DFT results

Fe1 Ni2 Pt3 (Pmmm), biaxial ε∥ = +1.5%, (001) plane by EAM (force field) → volume per atom 13 Å3/atom
Al2 La1 O6 Sc1 (Imm2) by PBE → electron effective mass m* 1.72 m₀
Mo1 Se4 W1 (P-6m2), biaxial ε∥ = +2.4%, (0001) plane by LDA → volume per atom 20 Å3/atom
Bi1 Ge1 Sb1 Te4 (C2/m), biaxial ε∥ = +1%, (010) plane by PBEsol (remark: doubtful: the average over energy may be far from the value at the Fermi level itself, and can even change the other way) → DOS within ~0.4 eV of EF 0.445 states/eV per atom